Formula, System, Theory, Remark, "net Bader charge on the atoms originating from the gas, with the products adsorbed [e]"
α-cristobalite SiO2(101) with 4.9 F per nm², "etch step (*O)2SiF2 + ClF3(g) → (*O)SiF3 + *OClF2 (ClF3 breaking the Si-O back bond; once the site has reacted with 1 HF), 1.63 nm² cell", r2SCAN+rVV10, charges from the smooth valence density, -0.44
"hexagonal La2O3, clean (0001) surface", "etch step F2(g) → F (on 2 La and 1 O) + F (on 3 La), with the surface's La-O formed (F2 breaking its F-F bond), A_cell = 1.20 nm²", r2SCAN+rVV10, charges from the smooth valence density, -1.11